Compound	Space group	Method	Energy of formation [eV per atom]
tetragonal CdSc2O4	P-42m, #111	rSCAN	-2.81